compound & space group & system & theory & remark & result \\
\hline
the second transition state in the aqueous cleavage of the Si-O bond of Si(OH)3-OC(O)CH3 (a cluster model of deposited SiO2) by HF with H3O⁺ & - & 3 further explicit waters, etchant at 1 mol/L, its parts already together, associative path; at this point: Si-O breaks & ωB97M-V/SMD//B3LYP-D4 & - & Si-O Wiberg bond order (bond to the leaving group) 0.25; intrinsic atomic orbital charge on the central Si 1.95 e; intrinsic atomic orbital charge on the leaving O -0.57 e \\
amorphous In-Zn oxide (In:Zn = 1:1) & - & Zn atom (bonded to 4 O; 2.66 Å from the defect) at interstitial H (charge -1; as a hydroxyl; nearest metals Zn at 2.5 Å, Zn at 2.6 Å, Zn at 2.7 Å, In at 2.9 Å and Zn at 3.2 Å) & LAK on r2SCAN geometries & such values missed their lab check; a learned potential made the glass; it may ionize in a larger cell; metals trap two of the electrons, and in HSE06 such forms are almost never as stable as charge +1; the sign means little, as η is near 1 & quadrupole coupling C_Q of ⁶⁷Zn 14.8 MHz \\
alpha-Al2O3 & R-3c & Ga on Al's site next to Hf on Al's site, charge 0, spin 1/2, about C3 symmetry, nucleus: O with 4 Al at 1.86 to 1.99 Å, 4.95 Å from the atom with the most spin, mean of 3 alike & DFT-HSE06 & this charge is never the stable one & isotropic ¹⁷O hyperfine coupling a -3.60 MHz; axial ¹⁷O hyperfine coupling b (A∥ = a + 2b) -0.66 MHz; quadrupole coupling eQVzz/h of ¹⁷O 3.11 MHz; field-gradient asymmetry η 0.41; net spin on the atom (in its Voronoi cell) 0.004 electrons; net p spin on the atom (in its PAW sphere) 0.003 electrons \\
amorphous In-Ga oxide (In:Ga = 1:2) & - & O atom (bonded to 1 In and 2 Ga at 1.87 to 2.13 Å), defect-free, quenched sample 7 & r2SCAN with semicore states & such values missed their lab check; a learned potential made the glass & quadrupole coupling C_Q of ¹⁷O 3.05 MHz \\
ordered Hf$_{0.5}$Zr$_{0.5}$O$_2$ & Pc & point defect Cr$_\text{Hf}$, polar orthorhombic phase, Hf and Zr in alternate (001) planes, charge -2, spin 2, about C1 symmetry, nucleus: O with 1 Hf at 2.01 Å, 1 Cr at 2.09 Å and 1 Zr at 2.11 Å, 2.09 Å from the atom with the most spin & DFT-HSE06 & - & principal ¹⁷O hyperfine value (smallest in size) 1.08 MHz; principal ¹⁷O hyperfine value (middle in size) 1.46 MHz; principal ¹⁷O hyperfine value (largest in size) 2.33 MHz; core-polarization part of the isotropic ¹⁷O hyperfine coupling -0.19 MHz \\
transition state for diffusion of H into the Ni-terminated δ-Ni2Si(100) surface & - & axes b < a < c, the most weakly bound atom of an adsorbed layer of 9.6 H atoms/nm² (5 per cell), with the others left on the surface, between its most stable site on the surface and that up to 2.15 Å deep & rev-vdW-DF2 & - & vibrational frequency of H in the fixed host (lower of two modes across the path) 894 cm⁻¹; vibrational frequency of H in the fixed host (higher of two modes across the path) 1830 cm⁻¹ \\
adsorbed SiH$_4$ on tetragonal WSi$_2$(112) (Si termination, Si precoverage 7.2 nm⁻²) & - & 1.24 nm² cell & RPBE//rev-vdW-DF2 & the same calculation in rev-vdW-DF2 missed its lab check on clean surfaces & adsorption energy (negative if bound) 0.14 eV; change in adsorption energy from the clean surface (positive if weaker) 0.04 eV \\
amorphous gallium zinc oxide with an atomic Ga:Zn ratio of 1:1 & - & O atom (bonded to 1 Ga and 2 Zn; 3.42 Å from the defect) at interstitial H (charge -1; as H on metal; nearest metals Zn at 1.6 Å, Zn at 1.7 Å, Ga at 3.2 Å, Ga at 3.2 Å and Ga at 3.5 Å) & LAK on r2SCAN geometries & such values missed their lab check; a learned potential made the glass; usually not the lowest form at this charge; includes a lasting rearrangement of the glass & quadrupole coupling C_Q of ¹⁷O 5.49 MHz \\
adsorbed PtF$_6$ on Pt(111) & - & - & optB88-vdW//rev-vdW-DF2 & the same calculation in rev-vdW-DF2 missed its lab check & adsorption energy (negative if bound) -3.43 eV; formation energy (against Pt(s), HF(g) and H2(g)) 4.83 eV \\
4H-silicon carbide & P6$_3$mc & substitutional vanadium on the silicon site, 4H polytype, charge 0, spin 1/2, on the quasi-cubic site of Si, about Cs symmetry, nucleus: C with 3 Si at 1.86 to 1.89 Å and 1 V at 1.95 Å, 1.95 Å from the atom with the most spin, mean of 3 alike & DFT-HSE06 & - & isotropic ¹³C hyperfine coupling a -18.4 MHz; axial ¹³C hyperfine coupling b (A∥ = a + 2b) 0.98 MHz; net spin on the atom (in its Voronoi cell) -0.018 electrons; net s spin on the atom (in its PAW sphere) -0.003 electrons; net p spin on the atom (in its PAW sphere) -0.020 electrons \\
gallium nitride (GaN) & - & B$_\text{Ga}$–Be$_\text{i}$ complex, charge +2, atom: N with 1 B at 1.55 Å, 1 Be at 1.86 Å and 3 Ga at 2.07 to 2.22 Å, 1.6 Å from the defect & r2SCAN ΔSCF & such values missed their lab check & core-level N 1s binding-energy shift (relative to the perfect crystal) 1.60 eV; initial-state part of the N 1s shift (relative to the perfect crystal) 1.62 eV; final-state (screening) part of the N 1s shift (relative to the perfect crystal) -0.02 eV \\
near-interface V_Si at the polar faces of 4H-SiC under nitrided SiO$_2$ & - & 3.2 Å into the 4H-SiC from interface 1, the Si face, (0001), of 4H-SiC against nitrided SiO2 & TASK & one site in one model; shallow levels aren't counted; the defect moves or rebonds away from this site; its rebonding leaves an atom further out short of a bond & stable charge with the Fermi level at the VBM of 4H-SiC 2 e; stable charge with the Fermi level at the CBM of 4H-SiC -4 e \\
bare monoclinic ZrO$_2$ ($\bar{1}$11) slab & - & band of the rock of CH3 bonded to N (the highest in wavenumber of 3 such; one mode per cell) at the reacting site after the step SiMe3(NMe2) → SiMe3* + NMe2*, 1.3 nm² cell & rev-vdW-DF2 & not checked against measurements; the product may have lower forms & infrared intensity (per cell, field normal to the surface) 4.6 km/mol \\
amorphous In-Ga-Zn-O (In:Ga:Zn = 1:3:2) & - & O atom (neighbours Ga at 1.85 Å (which has 4 O), Zn at 1.90 Å (4 O), Zn at 1.91 Å (4 O)), defect-free, quenched sample 6, 1 eV broadening, energy scale calibrated to ZnO's measured peak & r2SCAN with a full core hole & such values missed their lab check; a learned potential made the glass & onset of the O K-edge absorption (where the cross-section reaches 0.25 Mb) 532.38 eV; centroid of the O K-edge absorption (over 528 to 548 eV) 538.76 eV; peak energy of the O K-edge absorption (1st of 4 peaks) 535.6 eV; peak energy of the O K-edge absorption (2nd of 4 peaks) 538.4 eV; peak energy of the O K-edge absorption (3rd of 4 peaks) 543.1 eV; peak energy of the O K-edge absorption (4th of 4 peaks) 545.5 eV \\
α-quartz germania & - & point defect V$_\text{Ge}$, net spin 0 μB at charge 0 and 1 μB at charge -1, in a metastable form at charge -1 & HISS & one charge is never the lowest (negative U); from an extrapolated curve; such values missed their lab check & relaxation energy (charge -1, from the geometry of charge 0) 1.87 eV; Huang Rhys factor (charge -1, from the geometry of charge 0) 90 \\
o-hafnia & Pca2$_1$ & point defect Ti$_\text{Hf}$, charge +2, spin 1, about C1 symmetry, nucleus: O with 1 Ti at 2.07 Å, 2 Hf at 2.14 to 2.31 Å and 1 O at 2.24 Å, 2.62 Å from the atom with the most spin & DD-PBE0 on HSE06 geometries & a lower, rearranged state exists; the electron may be partly the host's own & isotropic ¹⁷O hyperfine coupling a -31.1 MHz; axial ¹⁷O hyperfine coupling b (A∥ = a + 2b) -38.1 MHz; quadrupole coupling eQVzz/h of ¹⁷O -6.65 MHz; net spin on the atom (in its Voronoi cell) 0.523 electrons \\